PBE0-D3(BJ)//ωB97X-D3(BJ) gives the reaction ZrCl2Br(g) → ZrClBr(g) + Cl(g) (remark: not checked against measurements) a BDE(0 K) of 5.20 eV. r²SCAN-D4//ωB97X-D3(BJ) predicts that the gas-phase dissociative ionization e⁻ + SiHEt2 → SiEt2⁺ + H + 2 e⁻ (remark: not checked against measurements) has an E_th (thermochemical, 0 K) of 10.25 eV. optB88-vdW//r²SCAN+rVV10 predicts that the reaction C3H9OSi* + H* → C3H10OSi at a full inhibitor layer of (dimethylamino)trimethylsilane (bound by SiMe3(NMe2) + H* → SiC3H9* + C2H7N; 2.7 per nm²) on amorphous WO3 with 4.1 × 10¹⁴ OH/cm² (model of W native oxide) (A = 1.46 nm² per cell) (remark: r2SCAN+rVV10 missed its lab check on layers' densities and losses; one patch of a glass that a learned potential made) has a reaction energy to the separated products of 2.75 eV. GGA-PBEsol gives Al0.67Sc0.33N (wurtzite), Zn content 8.33% and Hf content 8.33% of cation sites (single-domain, fully relaxed Al24Sc16Hf4Zn4N48 supercell, one special quasi-random structure) (remark: the same calculation in r2SCAN+rVV10 missed its lab check; functionals disagree widely) a d33,f with in-plane substrate clamping, along c of 27.89 pm/V. transition-state theory on HSE06-D3(BJ)//r²SCAN+rVV10 gives the reaction O-H* + MoCl5 → O-MoCl4* + HCl at a full inhibitor layer of (dimethylamino)trimethylsilane (bound by SiMe3(NMe2) + H* → SiC3H9* + C2H7N; 2.8 per nm²), less one molecule per cell, on amorphous SiO2 with 4.1 OH per nm² (1.45 nm² cell, gas at 10 Pa) (remark: not checked against measurements; one patch of a glass that a learned potential made; the slab has a lower form; with estimated vibrations) a base-10 logarithm of the per-site net rate in s⁻¹ at 250 °C, assuming no competing reactions of -2.2, a base-10 logarithm of the per-site net rate in s⁻¹ at 400 °C, assuming no competing reactions of -1.9 and a base-10 logarithm of the per-site net rate in s⁻¹ at 550 °C, assuming no competing reactions of -1.6. DD-PBE0 on HSE06 geometries gives Al_i in wurtzite AlN (charge 0, spin 1/2, about Cs symmetry, nucleus: Al with 4 N at 1.87 to 1.91 Å, 2.83 Å from the atom with the most spin) (remark: the isotropic part lacks core polarization) an a_iso(²⁷Al) of 18.2 MHz and a ²⁷Al anisotropic hyperfine constant b (A∥ = a + 2b) of 1.09 MHz. scalar-relativistic MP2 predicts that an isolated neutral Mn–Au atom pair (lowest-energy electronic solution found, head-on encounter, energy as E_CM) (remark: not checked against measurements) has a distance of closest approach at 1 eV of 1.902 Å, a distance of closest approach at 3 eV of 1.808 Å, a distance of closest approach at 10 eV of 1.622 Å, a distance of closest approach at 30 eV of 1.383 Å and a distance of closest approach at 100 eV of 1.100 Å. r²SCAN+rVV10 predicts that a free-standing (10-10) film of 12 cation layers cut from α (corundum, R-3c) Al2O3 (indexed on a 4.8 × 4.8 × 13.0 Å cell, with 3 HF taken up on each face per 62 Å² cell) (remark: not checked against measurements) has an in-plane surface stress τ in the direction of the 4.75 Å cell vector (positive in tension) of 0.19 N/m, a surface stress perpendicular to the 4.75 Å cell edge (tensile positive) of 1.24 N/m and an absolute value of the shear surface stress τ_xy with x parallel to the 4.75 Å lattice vector of 0.44 N/m.